Computed values

crystal & symmetry & case & theory & remark & result \\
\hline
rhombohedral ScBiO3 & No. 148 & neutral scandium vacancy (V_Sc), simulation box of 30 atoms & DFT (r2SCAN) & - & total spin moment ms of the cell 1.002 Bohr magnetons; maximum local spin moment 0.172 Bohr magnetons \\
H-type lanthanum pyrosilicate & - & yttrium incorporated on the lanthanum sublattice (Y_La) (site 1 of 4), 1/8 substitution & DFT (r2SCAN) & - & energy of substitution 0.41 eV \\
Y2Ir3Ga & P63/mmc & - & hybrid DFT (HSE06) & - & average DOS within approximately ±0.4 eV of the Fermi level 0.438 states/eV per atom \\
monoclinic Ga3Al2NP4 (010) surface & No. 8 & 7.5 Å slab & HISS & doubtful: it includes the strain energy of another functional's geometry & surface energy σ 0.88 J/m² \\
orthorhombic silver potassium carbonate & No. 73 & sulfur incorporated on the oxygen sublattice (S_O) (4-fold site), 1/12 substitution & r²SCAN+D3(BJ)-ATM & - & energy of substitution 2.27 eV \\
hexagonal Mg15Y & No. 187 & copper incorporated on the magnesium sublattice (Cu_Mg) (site 1 of 5), 1/45 substitution & DFT (LDA) & doubtful: it includes the strain energy of another functional's geometry & energy of substitution 0.59 eV \\
orthorhombic CdPb3SSeTe2 & No. 69 & - & PET-OMAD-S (machine-learned potential) & - & Debye characteristic temperature from elastic data 171.7 K \\
BaPt2GeBi & P21/m & (100) surface, 9.5 Å film & DFT-PBEsol & - & surface energy σ 0.69 J/m² \\
γ-Nb4N3 & I4/mmm & - & hybrid DFT (HSE06) & - & average DOS within approximately ±0.4 eV of the Fermi level 0.310 states/eV per atom \\
monoclinic In3GaAs2Sb2 (100) surface & No. 12 & 6.7 Å slab & DFT (LDA) & - & work function Φ 4.35 eV \\
HfTi6Sn4 & R-3m & - & r²SCAN+SOC & - & average DOS within approximately ±0.4 eV of the Fermi level 0.962 states/eV per atom \\
trigonal Cs2NaFeH6 (11-20) surface & No. 164 & 6.2 Å slab & hybrid DFT (HSE06) & - & magnetization M 0.10 μ_B/atom \\
triclinic ZrTaO4 & No. 2 & titanium incorporated on the zirconium sublattice (Ti_Zr), 1/6 substitution & DFT-PBEsol & doubtful & total spin moment ms of the cell 1.079 Bohr magnetons \\
monoclinic Pt3Cu7 & No. 12 & - & DFT (r2SCAN) & - & shortest nearest-neighbor distance 2.553 Å \\
rhombohedral KSmS2 (11-20) surface & No. 166 & 4.1 Å slab & v2-sregTM & - & theoretical Eg 0.53 eV \\
trigonal Hf2Sn2S7Se & No. 156 & lead incorporated on the tin sublattice (Pb_Sn) (next to 6 S), 1/6 substitution & HSE06+D3(BJ) & - & theoretical largest spacing between adjacent energy levels near the Fermi level 1.145 eV; theoretical gap between the highest occupied and lowest unoccupied levels 1.145 eV \\
Rh4Zn2SnSi & P4/mmm & Sb substituting for Sn, 1 in 4 & DFT (r2SCAN) & - & average DOS within approximately ±0.4 eV of the Fermi level 0.306 states/eV per atom \\
Pb2ZrTiO6 & P4mm & - & PBE0 & - & theoretical largest spacing between adjacent energy levels near the Fermi level 3.739 eV; theoretical gap between the highest occupied and lowest unoccupied levels 3.739 eV \\
monoclinic Au3Ag4 & No. 12 & - & hybrid DFT (HSE06) & - & theoretical Eg 0.00 eV \\
tetragonal CdZnGe2As4 & No. 82 & - & DFT-PBEsol & - & G_Hill 33.32 GPa; Hill Young's modulus EH 85.15 GPa; stiffness matrix element C11 94.86 GPa; stiffness matrix element C12 48.40 GPa; stiffness matrix element C13 49.39 GPa; stiffness matrix element C33 90.78 GPa \\
tetragonal Zr2AgIn & No. 139 & - & DFT (r2SCAN) & - & unit cell dimension a 4.403 Å; unit-cell edge length c 8.610 Å \\
NaCl-type ruthenium monohydride (110) surface & - & 5.6 Å slab & DFT (r2SCAN) & - & average DOS within approximately ±0.2 eV of the Fermi level 0.693 states/eV per atom \\
D019 Ti3Sn (10-11) surface & No. 194 & 6.9 Å slab & HISS & - & work function Φ 3.43 eV \\
monoclinic Ca2Pt2GaSn3 (010) surface & No. 8 & 8.7 Å slab & DFT (r2SCAN) & - & surface energy σ 0.92 J/m² \\